an O vacancy near the interface of amorphous Al2O3 on β-Ga2O3(-201) (3.4 Å into the amorphous Al2O3 from interface 2, at a site bonded to 3 Al) was studied in HSE (remark: one site in one model; one charge is only metastable; a nearby site is lower; a lower state of another sort isn't counted; a lower structure may be missing; this method missed its lab check; includes rebonding), where its vertical level above valence band of β-Ga2O3 (charge +1 to +2) equals 2.07 eV, its Franck-Condon shift in the final state of the +1 → +2 charge transition equals 2.64 eV and its ΔQ between the relaxed geometries of charge states +2 and +1 equals 5.2 amu^½ Å.